{"compound": "gas-phase reaction GeH3(NiPr2) → GeH3(NHiPr) + propene", "method": "ωB97M-V//PBE0-D3(BJ)", "remark": "not checked against measurements", "single-step barrier height in enthalpy at 298 K [kJ mol⁻¹]": 265.7, "one-step activation free energy at 298 K and 1 bar [kJ mol⁻¹]": 267, "one-step activation free energy at 500 K and 1 bar [kJ mol⁻¹]": 268, "one-step activation free energy at 700 K and 1 bar [kJ mol⁻¹]": 268}
{"compound": "NH₃ at the mono-H-terminated Ge(111) surface, one H per topmost Ge", "system": "non-dissociative adsorption, θ = 0.80 nm⁻²", "method": "r2SCAN+rVV10", "d_min(N_ads···Ge_surf), nonbonded [Å]": 3.46, "largest change in N-H bond length on adsorption [Å]": 0.001}
{"compound": "CH₃Br* -> CH₃* + Br* on γ-TiAl(110) with Al termination", "method": "RPBE//rev-vdW-DF2", "remark": "not checked against measurements", "reaction energy for separately adsorbed reactants and products [eV]": -1.18}
{"compound": "surface Al vacancy on P21/m AuAl(101̄) with Al/Au termination", "system": "ideally cut slab, termination of lowest surface energy, bulk cell with β = 92°", "method": "r²SCAN", "remark": "not checked against measurements; a lower form of the defect may exist; may depend on the cell's size; this ideal face wouldn't be stable in equilibrium", "ΔE_f^eff vs. stoichiometric bulk at 300 °C [eV]": 0.77}
{"compound": "dissociation of gaseous LuS into Lu and S atoms", "method": "CCSD(T)//ωB97X-D3(BJ)", "remark": "not checked against measurements; includes a large, rough spin-orbit shift; an atom's spin-orbit lowering may be too small", "ΔE_diss(0 K) [eV]": 5.04}
{"compound": "a Si dangling bond (backed by two Si and one Ge) near the interface of HfO2/SiO2 on Si0.75Ge0.25(001) strained to Si", "system": "0.4 Å into the Si0.75Ge0.25 from interface 1, the upper (001) face of Si0.75Ge0.25 against SiO2, total charge +1, reaction: Si-H + H on an anion → bare Si + H2", "method": "HSE06 + transition-state theory with a kT/h prefactor", "remark": "one path at one site in one model; the reactants have a lower arrangement; this method missed its lab check", "log10 of the zero-point-energy-corrected forward reaction frequency in Hz (s⁻¹) at 125 °C": 0.4, "log10 of the zero-point-energy-corrected forward reaction frequency in Hz (s⁻¹) at 400 °C": 5.7}
{"compound": "the gas-phase reaction Ag(OMe) → Ag + OMe", "method": "a collision-limit estimate on ωB97M(2)//PBE0-D3(BJ)", "remark": "not checked against measurements", "upper bound on log10(k∞/s⁻¹) at 200 °C": -3.4, "upper bound on log10(k∞/s⁻¹) at 300 °C": -0.1, "upper bound on log10(k∞/s⁻¹) at 400 °C": 2.2}
{"compound": "an isolated pair of neutral B and Ca atoms", "system": "lowest electronic state found, relative to the separate atoms", "method": "scalar-relativistic LDA", "remark": "not checked against measurements", "interaction energy at a separation of 0.1 Å [eV]": 7526.8, "interaction energy at a separation of 0.125 Å [eV]": 5300.0, "interaction energy at a separation of 0.15 Å [eV]": 3929.5, "interaction energy at a separation of 0.2 Å [eV]": 2366.2, "interaction energy at a separation of 0.25 Å [eV]": 1516.1, "interaction energy at a separation of 0.3 Å [eV]": 1010.4}
{"compound": "hydroxyl-covered (0001) plane of α-phase Al₂O₃ with 15.3 × 10¹⁴ bridging OH groups per cm²", "system": "ordered monolayer of the silanetriol C12H28O3Si (O-H* + R-Si(OH)3 → O-Si(OH)2R* + H2O, R = dodecyl), areal density 5.11 nm⁻², 1-molecule supercell", "method": "BEEF-vdW on rev-vdW-DF2 geometries", "remark": "not checked against measurements; the silanes aren't cross-linked", "SAM formation energy per molecule vs the unfunctionalized surface and gas-phase precursor (negative if exothermic) [eV]": -0.30}
{"compound": "gas-phase dissociative electron attachment e⁻ + SiMeF3 → SiMeF2 + F⁻", "method": "r2SCAN-D4//ωB97X-D3(BJ)", "remark": "not checked against measurements", "thermochemical threshold E_th(0 K) [eV]": 3.61}
{"compound": "a single Ag adatom at a close-packed step of Ag(100)", "method": "transition-state theory on RPBE with r2SCAN+rVV10's prefactor", "remark": "the same calculation in r2SCAN+rVV10 missed its lab check on barriers; the prefactor is assumed, and may be tenfold off", "interlayer mass-transport rate per path, exchange mechanism, downward, at 25 °C [s⁻¹]": 62000, "interlayer mass-transport rate per path, exchange mechanism, downward, at 100 °C [s⁻¹]": 2.1e+06, "interlayer mass-transport rate per path, exchange mechanism, downward, at 250 °C [s⁻¹]": 1.1e+08, "interlayer mass-transport rate per path, exchange mechanism, downward, at 400 °C [s⁻¹]": 1e+09}
{"compound": "the gas-phase dissociative ionization e⁻ + RuBr2(CO) → RuBr2⁺ + CO + 2 e⁻", "method": "CCSD(T)//ωB97X-D3(BJ)", "remark": "not checked against measurements; a ground state's spin is unsure", "thermochemical threshold E_th(0 K) [eV]": 10.65}
{"compound": "electron-attachment-induced cleavage of vapor-phase SnBr₄ into neutral SnBr₃ and the atomic bromine anion", "method": "ωB97M-V//ωB97X-D3(BJ)", "remark": "not checked against measurements", "thermochemical threshold E_th(0 K) [eV]": -0.35}
{"compound": "amorphous Ga-Zn oxide (Ga:Zn = 1:1)", "system": "O atom (bonded to 2 Ga and 1 Zn at 1.83 to 2.00 Å) (the lower in coupling of 2 such), defect-free, quenched sample 1", "method": "r2SCAN with semicore states", "remark": "such values missed their lab check; a learned potential made the glass", "NQCC C_Q for ¹⁷O [MHz]": 5.20}
{"compound": "Cl on Sb's site in free-standing monolayer antimonene (buckled honeycomb)", "method": "HSE06", "remark": "the same atoms are lower as another defect; such sites, shapes and spins missed their lab check", "M_tot (spin only, q = +1) [μB]": 1, "distance from Cl to the nearest Sb atom, charge state q = +1 [Å]": 2.62, "Bader net charge on chlorine in charge state +1 [e]": -0.59, "M_tot (spin only, q = 0) [μB]": 0.0, "distance from Cl to the nearest Sb atom, charge state q = 0 [Å]": 2.40, "Bader net charge on chlorine in charge state 0 [e]": -0.61}
{"compound": "gaseous AsOBr3", "system": "name: tribromooxoarsenic", "method": "r2SCAN-D4//ωB97X-D3(BJ)", "remark": "not checked against measurements", "first vertical ionization energy [eV]": 10.45, "adiabatic ionization energy (AIE) [eV]": 10.06, "vertical electron affinity EA_v [eV]": 2.12, "adiabatic electron affinity E_ea [eV]": 3.33, "VDE of the anion [eV]": 3.93}